Simulation summary

We ran r2SCAN meta-GGA on a Si dangling bond (backed by three Si) with P in place of the Si near the interface of HfO2 on Si(001) (0.6 Å into the Si from interface 1, the upper (001) face of Si against HfO2) (remark: one site in one model; not checked against measurements) and found that its passivation reaction energy (negative if exothermic) exchanging atoms with black P and Si (Fermi level at mid-gap of Si) is -1.34 eV.

We ran HISS on a Si dangling bond (backed by two Si and one O) with P in place of the Si near the interface of HfO2/SiO2 on Si(001) (0.5 Å inside the Si from interface 4, where its bottom (001) surface meets SiO2) (remark: one site in one model; not checked against measurements) and found that its passivation reaction energy (negative if exothermic) exchanging atoms with black P and Si (Fermi level at mid-gap of Si) is -0.40 eV.